Simulation summary

When HfNi2Pd (space group P4/mmm) is calculated with DFT-r2SCAN, the EFG V_zz (Hf) is 0.51 ×10²¹ V/m², the hafnium electric field gradient (EFG) asymmetry parameter is 0.00, the Hf NQCC (absolute value) is 41.6 MHz, the highest Hf NQR frequency is 8.91 MHz, the EFG V_zz (Ni) is -3.82 ×10²¹ V/m² and the nickel electric field gradient (EFG) asymmetry parameter is 0.64.
When Yb5Re2O12 (space group C2/m) is calculated with DFT-r2SCAN, the ω_p is 0.49 eV, the root mean square (RMS) electron velocity on the Fermi surface is 0.47 ×10⁵ m/s, the resistivity–mean free path product (ρλ) is 127 ×10⁻¹⁶ Ω m², the plasma frequency along the direction where it is lowest is 0.20 eV, the largest principal plasma frequency is 0.67 eV and the resistivity scaling figure of merit ρλ for the best axis is 76.0 ×10⁻¹⁶ Ω m².
We ran r²SCAN with spin–orbit coupling on Co2HfIn (space group Fm-3m) and found that its orbital contribution to the Co magnetic moment with spins oriented along the c axis is 0.065 μ_B and its local orbital moment on Co for spin quantisation along the a axis is 0.065 μ_B.
When La2Pd6Ge (space group R-3m) is calculated with DFT-r2SCAN, the La 5d orbital occupancy per atom is 2.0, the DOS-weighted average of E − E_F over occupied La 5d states is -3.14 eV, the La 4f orbital occupancy per atom is 0.2, the DOS-weighted average of E − E_F over occupied La 4f states is -2.74 eV, the Pd 4d orbital occupancy per atom is 9.3 and the DOS-weighted average of E − E_F over occupied Pd 4d states is -3.31 eV.
When CsH3F4 (space group R-3c) is calculated with DFT-r2SCAN, the E(VB) − E(VB−1) is 0.00 eV.
We ran DFT-r2SCAN on Sc2NiAl (space group P4/mmm) and found that its Sc-3d N(E_F) per eV per Sc atom is 0.56, its Ni-3d N(E_F) per eV per Ni atom is 0.53 and its Al-3p N(E_F) per eV per Al atom is 0.33.
When Y4Mg3In (space group R-3m) is calculated with DFT-r2SCAN, the ratio of absorption cross-section to particle volume for a small sphere suspended in water at wavelengths of 400 to 700 nm is 17 μm²/μm³ and the ratio of absorption cross-section to particle volume for a small sphere suspended in water at wavelengths of 700 to 1350 nm is 5.9 μm²/μm³.
When RbCd4As3 (space group R-3m) is calculated with r²SCAN+rVV10, the formation energy is -0.3 eV atom⁻¹.
We ran DFT-r2SCAN on Mg7Pd (space group R-3m) and found that its EFG V_zz (Pd) is 1.89 ×10²¹ V/m², its palladium electric field gradient (EFG) asymmetry parameter is 0.00, its Pd NQCC (absolute value) is 30.2 MHz and its highest Pd NQR frequency is 9.06 MHz.
When Li2TlInF6 (space group R-3) is calculated with DFT-r2SCAN, the ΔE_hull is 60 meV atom⁻¹, the atomisation energy per atom is 4.03 eV atom⁻¹, the mass per unit volume is 4.96 g/cc and the ΔH_f (incl. SOC) is -2.720 eV atom⁻¹.
When HfZrPt (space group Fmmm) is calculated with DFT-r2SCAN, the Zr NQCC (absolute value) is 45.9 MHz and the highest Zr NQR frequency is 13.0 MHz.
When Tl2TeS3 (space group Pnma) is calculated with r²SCAN+rVV10, the bulk modulus B is 24 GPa.